First-principles data

InAlPBi (Cm, #8); PET-OMat-S+D3(BJ) (machine-learned potential); Voigt–Reuss–Hill shear modulus: 25.41 GPa; Hill-averaged Young's modulus: 65.32 GPa; Hill-averaged Poisson ratio: 0.285; aggregate compressional wave velocity V_P: 3.910 km s⁻¹; isotropic aggregate V_S: 2.144 km s⁻¹; θ_D from the mean sound velocity: 232.5 K
Ti3Mo3Al2C4 (P3m1, #156); PET-OMAD-S (machine-learned potential); Voigt–Reuss–Hill shear modulus: 120.1 GPa; Hill-averaged Young's modulus: 297.0 GPa; second-order elastic constant C11: 331.2 GPa; second-order elastic constant C12: 103.7 GPa; second-order elastic constant C13: 126.8 GPa; second-order elastic constant C33: 314.2 GPa